DFT results

We ran DFT-r2SCAN on a free-standing 3.07 nm thick (111) film of Al3Sc [Pm-3m] (13 atomic layers, with 3.5 H atoms/nm² adsorbed in an ordered layer on the top face, 300 K, current along [10-1], by projection on atomic spheres) and found that its fraction of the ballistic conductance carried by surface states (more than 75% of their weight within 5 Å of the surface) is 4 %.
We ran DFT-r2SCAN on a freestanding 3.09 nm (10-10) film of Os [P63/mmc, no. 194] (26 atomic layers, both faces Os-terminated and cut 0.79 Å above the next layer, 300 K, current along [1-210], by projection on atomic spheres) (remark: magnetic here, unlike the bulk, perhaps spuriously; functionals differ widely on its moments) and found that its fraction of the ballistic conductance carried by surface states (more than 75% of their weight within 5 Å of the surface) is 13 %.